LAK on r2SCAN geometries run on a-InGaZnO4 (cooling rate 270 K/ps), Zn atom (bonded to 4 O; 3.41 Å from the defect) at interstitial H (charge +1; as a hydroxyl; nearest metals Ga at 2.4 Å, Zn at 2.5 Å, Zn at 2.6 Å, In at 2.9 Å and Zn at 2.9 Å) (remark: such values missed their lab check; a learned potential made the glass; includes a lasting rearrangement of the glass) finished: nuclear quadrupole coupling constant C_Q of ⁶⁷Zn = -14.3 MHz
r²SCAN run on amorphous In-Ga-Zn oxide (In:Ga:Zn = 1:1:2), Zn atom (bonded to 4 O; 3.85 Å from the defect) at an O vacancy (charge 0; the missing O was bonded to 1 In, 1 Ga and 1 Zn; nearest metals Ga at 1.4 Å, In at 1.8 Å, Zn at 2.4 Å, Zn at 3.2 Å and Zn at 3.3 Å) (remark: such values missed their lab check; a learned potential made the glass) finished: nuclear quadrupole coupling constant C_Q of ⁶⁷Zn = -13.3 MHz, quadrupolar asymmetry = 0.50
HSE06 on r2SCAN geometries run on amorphous In-Zn oxide (In:Zn = 1:3), Zn atom (bonded to 5 O; 3.69 Å from the defect) at an O vacancy (charge 0; the missing O was bonded to 2 In and 2 Zn; nearest metals In at 1.4 Å, Zn at 2.1 Å, In at 2.7 Å, Zn at 3.2 Å and Zn at 3.3 Å) (remark: such values missed their lab check; a learned potential made the glass; includes a lasting rearrangement of the glass) finished: nuclear quadrupole coupling constant C_Q of ⁶⁷Zn = -19.1 MHz
HSE06 on r2SCAN geometries run on amorphous Ga-Zn oxide (Ga:Zn = 1:5), Zn atom (bonded to 3 O at 1.85 to 1.98 Å), defect-free, quenched sample 2 (remark: such values missed their lab check; a learned potential made the glass) finished: nuclear quadrupole coupling constant C_Q of ⁶⁷Zn = 50.3 MHz